{"formula": "the reaction SiH3N(CH3)2* → N(CH3)2* + SiH3* on Si-terminated CoSi2(111) precovered with 3.6 CO per nm²", "case": "1.12 nm² cell", "xc": "harmonic transition-state theory on r2SCAN+rVV10//rev-vdW-DF2", "remark": "the same calculation in rev-vdW-DF2 missed its lab check on clean surfaces' barriers; a lower path may have been missed; may be too fast, as any rise to the separated fragments isn't counted", "log10 k_fwd (s⁻¹) at 200 °C": 5.1, "log10 k_fwd (s⁻¹) at 300 °C": 6.3, "log10 k_fwd (s⁻¹) at 400 °C": 7.2}
{"formula": "the reaction CH3CH2OH* → CH3CH2O* + H* on Ir(111) precovered with 2.9 PF3 per nm²", "case": "1.03 nm² cell", "xc": "harmonic transition-state theory on r2SCAN+rVV10//rev-vdW-DF2", "remark": "the same calculation in rev-vdW-DF2 missed its lab check on clean surfaces' barriers", "log10 k_fwd (s⁻¹) at 200 °C": 6.7, "log10 k_fwd (s⁻¹) at 300 °C": 7.7, "log10 k_fwd (s⁻¹) at 400 °C": 8.4, "base-10 logarithm of the per-site reverse rate constant in s⁻¹ at 300 °C and unit coverages": 8.5}
{"formula": "reaction ScBr3* + SiH3* → ScBr2* + SiH3Br* on Sc/Si-terminated ScSi(010) (axes c < a < b)", "xc": "harmonic transition-state theory on rev-vdW-DF2", "remark": "this method missed its lab check on barriers; no saddle, and the path may rise further", "log10 of the site-normalized forward rate constant in s⁻¹ at unit coverages, 200 °C": -9.4, "log10 of the site-normalized forward rate constant in s⁻¹ at unit coverages, 300 °C": -5.7, "log10 of the site-normalized forward rate constant in s⁻¹ at unit coverages, 400 °C": -3.1, "base-10 logarithm of the per-site reverse rate constant in s⁻¹ at 300 °C and unit coverages": 9.5}
{"formula": "reaction Si2Cl6* → 2 SiCl3* on Si-terminated PtSi(011) (axes b < a < c) precovered with 3.8 CH3 per nm²", "case": "slab cell with a surface area of 1.58 nm²", "xc": "harmonic transition-state theory on rev-vdW-DF2", "remark": "this method missed its lab check on clean surfaces' barriers; the path may rise further; only an estimate, as no saddle converged; may be too fast, as any rise to the separated fragments isn't counted; further bonds break past the saddle", "log10 k_fwd (s⁻¹) at 200 °C": 6.6, "log10 k_fwd (s⁻¹) at 300 °C": 7.5, "log10 k_fwd (s⁻¹) at 400 °C": 8.1, "log10(s_r) at 300 °C, with s_r the reactive sticking coefficient without blocking by the layer": -4.7}
{"formula": "bond-breaking step MoO2Br2* → MoOBr2* + O* on boron-precovered molybdenum (321), 16.2 B nm⁻²", "case": "slab cell with a surface area of 1.11 nm²", "xc": "harmonic transition-state theory on optB88-vdW//rev-vdW-DF2", "remark": "the same calculation in rev-vdW-DF2 missed its lab check on clean surfaces' barriers; it may split as it lands; the barrier may be too high, as the path starts above the reactants' lowest state; the surface itself rearranges; the layer rearranges into a higher form than its reference, and a lower one may exist; the search may have missed a lower arrangement of the layer; a lower path, on which other bonds change too, may exist; may be too fast, as any rise to the separated fragments isn't counted; further bonds break past the saddle", "log10 k_fwd (s⁻¹) at 200 °C": 3.2, "log10 k_fwd (s⁻¹) at 300 °C": 5.0, "log10 k_fwd (s⁻¹) at 400 °C": 6.3}
{"formula": "reaction Al(CH3CH(CH2)CH3)(Me-amd)* → Al(CH3CH(CH2)CH3)* + Me-amd* on Al/Cu-terminated η2-CuAl(001) (axes b < c < a)", "case": "Me-amd: N,N'-dimethylacetamidinate", "xc": "harmonic transition-state theory on r2SCAN+rVV10//rev-vdW-DF2", "remark": "the same calculation in rev-vdW-DF2 missed its lab check on barriers; a much lower path may exist", "log10 k_fwd (s⁻¹) at 200 °C": 1.5, "log10 k_fwd (s⁻¹) at 300 °C": 3.8, "log10 k_fwd (s⁻¹) at 400 °C": 5.3, "base-10 logarithm of the per-site reverse rate constant in s⁻¹ at 300 °C and unit coverages": 7.5}
{"formula": "the reaction RuH2(PF3)2* → RuH(PF3)2* + H* on Al/Ru-terminated RuAl(110)", "xc": "harmonic transition-state theory on rev-vdW-DF2", "remark": "this method missed its lab check on barriers; a bond is so stretched that an adsorbate may be little more than its pieces; a ligand is bound by another atom than usual", "log10 k_fwd (s⁻¹) at 200 °C": 9.9, "log10 k_fwd (s⁻¹) at 300 °C": 10.4, "log10 k_fwd (s⁻¹) at 400 °C": 10.7}
{"formula": "the reaction Ti(CH3)2Cp2* → Ti(CH3)2(Cp)* + (Cp)* on N/Ti-terminated TiN(100)", "xc": "harmonic transition-state theory on rev-vdW-DF2", "remark": "this method missed its lab check on barriers; DFT didn't follow the whole path", "log10 k_fwd (s⁻¹) at 200 °C": 0.2, "log10 k_fwd (s⁻¹) at 300 °C": 2.4, "log10 k_fwd (s⁻¹) at 400 °C": 4.0, "base-10 logarithm of the per-site reverse rate constant in s⁻¹ at 300 °C and unit coverages": -8.1, "log10 of the reaction probability per incident gas molecule at 300 °C": -7.6}
{"formula": "the reaction NiCl2* + Al* → AlCl* + NiCl* on Ni(111)", "xc": "harmonic transition-state theory on rev-vdW-DF2", "remark": "this method missed its lab check on barriers; the saddle is only one stage's, and another may be higher; a lower minimum lies just before the saddle; DFT didn't follow the whole path", "log10 of the site-normalized forward rate constant in s⁻¹ at unit coverages, 200 °C": 13.0, "log10 of the site-normalized forward rate constant in s⁻¹ at unit coverages, 300 °C": 13.1, "log10 of the site-normalized forward rate constant in s⁻¹ at unit coverages, 400 °C": 13.1}
{"formula": "the reaction Ni(CH2CHCH2)(Cp)* → Ni(cyclo[CCHCHCHCH])(CH2CHCH2)* + H* on Ni/Si-terminated NiSi(111) precovered with 5.2 Cl per nm²", "case": "1.16 nm² cell", "xc": "harmonic transition-state theory on RPBE//rev-vdW-DF2", "remark": "the layer rearranges into a higher form than its reference, and a lower one may exist; the search may have missed a lower arrangement of the layer; may be too fast, as any rise to the separated fragments isn't counted; the reactant is unbound in this method, so this means little", "log10 k_fwd (s⁻¹) at 200 °C": -5.0, "log10 k_fwd (s⁻¹) at 300 °C": -2.1, "log10 k_fwd (s⁻¹) at 400 °C": 0.0}
{"formula": "CHCHCCHCHC(a) → CHCHCCHCH(a) + C(a) on the rhodium (100) surface", "xc": "harmonic transition-state theory on optB88-vdW//rev-vdW-DF2", "remark": "the same calculation in rev-vdW-DF2 missed its lab check on barriers", "log10 k_fwd (s⁻¹) at 200 °C": 4.8, "log10 k_fwd (s⁻¹) at 300 °C": 6.2, "log10 k_fwd (s⁻¹) at 400 °C": 7.3, "base-10 logarithm of the per-site reverse rate constant in s⁻¹ at 300 °C and unit coverages": 0.3}
{"formula": "the reaction SiH3N(CH3)2* → N(CH3)2* + SiH3* on Si-terminated tetragonal WSi2(112) precovered with 12.9 O per nm²", "case": "1.24 nm² cell", "xc": "harmonic transition-state theory on r2SCAN+rVV10//rev-vdW-DF2", "remark": "the same calculation in rev-vdW-DF2 missed its lab check on clean surfaces' barriers; the surface itself rearranges; may include a further rebuilding of the surface; may be too fast, as any rise to the separated fragments isn't counted", "log10 k_fwd (s⁻¹) at 200 °C": -7.7, "log10 k_fwd (s⁻¹) at 300 °C": -4.1, "log10 k_fwd (s⁻¹) at 400 °C": -1.5, "log10(s_r) at 300 °C, with s_r the reactive sticking coefficient without blocking by the layer": -9.6}
{"formula": "SiFCH3* → CH3* + SiF* on Si/Ti-terminated Ti5Si3(0001)", "xc": "harmonic transition-state theory on RPBE//rev-vdW-DF2", "remark": "the program warned about an electronic state", "log10 k_fwd (s⁻¹) at 200 °C": -1.3, "log10 k_fwd (s⁻¹) at 300 °C": 1.5, "log10 k_fwd (s⁻¹) at 400 °C": 3.4, "base-10 logarithm of the per-site reverse rate constant in s⁻¹ at 300 °C and unit coverages": -0.1}
{"formula": "reaction C2H2* → 2 CH* on Al-terminated θ-CuAl2(001) precovered with 5.5 N per nm²", "case": "slab cell with a surface area of 1.46 nm²", "xc": "harmonic transition-state theory on r2SCAN+rVV10//rev-vdW-DF2", "remark": "the same calculation in rev-vdW-DF2 missed its lab check on clean surfaces' barriers; the surface itself rearranges; the layer rearranges into a higher form than its reference, and a lower one may exist; an adsorbed state may be short-lived; the barrier may be too high, as the path starts above the reactants' lowest state", "log10 k_fwd (s⁻¹) at 200 °C": 2.8, "log10 k_fwd (s⁻¹) at 300 °C": 4.6, "log10 k_fwd (s⁻¹) at 400 °C": 5.8}
{"formula": "reaction TaHCp2(NH)* + H* → TaCp2(NH)* + H2* on N-terminated ε-TaN(10-11)", "xc": "harmonic transition-state theory on r2SCAN+rVV10//rev-vdW-DF2", "remark": "the same calculation in rev-vdW-DF2 missed its lab check on barriers; the barrier may be far too high, as the path may not begin at the reactant's lowest pose; the path's real top is probably higher; probably too high; only an estimate, as no saddle converged; a reactant or product has no intact minimum", "log10 of the site-normalized forward rate constant in s⁻¹ at unit coverages, 200 °C": -5.4, "log10 of the site-normalized forward rate constant in s⁻¹ at unit coverages, 300 °C": -1.6, "log10 of the site-normalized forward rate constant in s⁻¹ at unit coverages, 400 °C": 1.2}
{"formula": "reaction Ru(dmpd)2* → Ru(dmpd)* + dmpd* on Ru(0001) precovered with 5.0 O per nm²", "case": "1.59 nm² cell, dmpd: 2,4-dimethylpentadienyl", "xc": "harmonic transition-state theory on RPBE//rev-vdW-DF2", "remark": "DFT didn't follow the whole path; may be too fast, as any rise to the separated fragments isn't counted; the reactant is unbound in this method, so this means little", "log10 k_fwd (s⁻¹) at 200 °C": 2.7, "log10 k_fwd (s⁻¹) at 300 °C": 4.4, "log10 k_fwd (s⁻¹) at 400 °C": 5.6}